Relaxed structures from a DFT study of the reaction Al(CH3)2Cl* → Al(CH3)Cl* + CH3* on Al-terminated Al3Ta(110) precovered with 8.6 CH3O per nm²

They can include metastable forms and reference structures, such as a clean host or a free molecule. Learned potentials proposed many of the starting structures, and made any amorphous part.

A slab (Al66C12H36O12Ta18), relaxed in rev-vdW-DF2 with the first 48 atoms held:
144
Lattice="10.8783 0 0 -2.7196 12.8247 0 0 0 27.5" pbc="T T F"
Al 1.36 2.138 6
Al 4.079 2.138 6
Al 6.799 2.138 6
Al 9.518 2.138 6
Al -1.36 6.412 6
Al 1.36 6.412 6
Al 4.079 6.412 6
Al 6.799 6.412 6
Al -1.36 10.687 6
Al 1.36 10.687 6
Al 4.079 10.687 6
Al 6.799 10.687 6
Al 0 0 7.36
Ta 2.72 0 7.36
Al 5.439 0 7.36
Ta 8.159 0 7.36
Ta 0 4.275 7.36
Al 2.72 4.275 7.36
Ta 5.439 4.275 7.36
Al 8.159 4.275 7.36
Al 0 8.55 7.36
Ta 2.72 8.55 7.36
Al 5.439 8.55 7.36
Ta 8.159 8.55 7.36
Al 1.36 2.138 8.72
Al 4.079 2.138 8.72
Al 6.799 2.138 8.72
Al 9.518 2.138 8.72
Al -1.36 6.412 8.72
Al 1.36 6.412 8.72
Al 4.079 6.412 8.72
Al 6.799 6.412 8.72
Al -1.36 10.687 8.72
Al 1.36 10.687 8.72
Al 4.079 10.687 8.72
Al 6.799 10.687 8.72
Ta 0 0 10.079
Al 2.72 0 10.079
Ta 5.439 0 10.079
Al 8.159 0 10.079
Al 0 4.275 10.079
Ta 2.72 4.275 10.079
Al 5.439 4.275 10.079
Ta 8.159 4.275 10.079
Ta 0 8.55 10.079
Al 2.72 8.55 10.079
Ta 5.439 8.55 10.079
Al 8.159 8.55 10.079
Al 1.358 2.124 11.439
Al 9.503 2.118 11.416
Al -1.349 6.43 11.388
Al 4.069 6.418 11.399
Al 1.367 10.711 11.448
Al 4.109 10.682 11.448
Al 4.079 2.143 11.494
Al 1.359 6.418 11.459
Al 6.796 6.432 11.474
Al -1.36 10.695 11.453
Al 6.804 10.685 11.474
Al 6.803 2.144 11.587
Ta -0.003 4.277 12.684
Ta 2.722 8.573 12.696
Ta 8.174 8.57 12.721
Ta -0.009 12.785 12.708
Ta 5.45 12.783 12.731
Ta 5.447 4.323 12.792
Al 5.412 0.07 12.927
Al 2.699 4.313 12.921
Al 8.187 4.386 12.927
Al 5.447 8.521 12.928
Al 0.017 8.574 12.857
Al -2.712 12.807 12.924
Al 9.501 2.216 14.049
Al -1.363 6.522 14.019
Al 1.301 2.213 14.148
Al 4.107 6.452 14.057
Al 1.322 10.678 14.231
Al 4.037 10.727 14.226
Al 4.203 2.251 14.293
Al 6.816 6.445 14.296
Al 1.44 6.551 14.251
Al -1.411 10.635 14.27
Al 6.751 10.648 14.301
O 7.935 1.549 14.809
Al 6.732 3.153 15.011
O -0.131 1.95 15.421
O 2.65 2.066 15.437
O -0.056 6.538 15.411
O 2.891 6.333 15.498
O 5.335 10.343 15.527
O -0.029 10.377 15.52
O 2.661 10.899 15.524
O 8.111 10.938 15.571
O 5.355 2.148 15.822
H 1.677 0.257 15.86
H 8.987 0.213 16.009
C 8.046 0.774 16.032
H 7.214 0.071 16.056
O 6.659 6.563 16.074
H 3.417 0.259 16.173
C 2.51 0.866 16.24
H 5.464 8.345 16.164
H 0.63 4.773 16.297
O 7.702 3.707 16.382
H 2.931 4.451 16.436
H 9.749 5.021 16.364
C -0.156 5.529 16.435
H 7.823 8.263 16.432
H -0.778 8.66 16.448
C 5.099 9.319 16.516
C 3.158 5.51 16.65
H 0.991 8.875 16.55
C 0.023 9.401 16.576
H 2.6 12.659 16.649
H 4.018 9.236 16.7
C -0.179 2.239 16.825
C 2.621 11.569 16.786
H 8.016 1.449 16.9
H 4.225 5.608 16.907
C 7.527 7.302 16.898
H 9.812 2.846 17.047
C 8.097 11.136 16.983
H 0.726 2.787 17.125
H 8.457 6.747 17.119
C 5.08 2.384 17.212
H 2.314 1.149 17.287
H 1.724 11.256 17.34
H -1.909 11.73 17.294
H 7.179 11.664 17.283
H -0.228 1.3 17.399
H 5.078 3.46 17.432
H -0.045 6.008 17.423
H 5.614 9.596 17.45
H 3.512 11.302 17.375
H 4.106 1.974 17.49
H 2.545 5.858 17.495
H -0.094 9.911 17.546
H 8.128 10.165 17.506
C 7.589 4.141 17.706
H 5.855 1.9 17.824
H 6.756 4.853 17.846
H 7.038 7.521 17.867
H 8.512 4.662 18.023
H 7.448 3.294 18.41
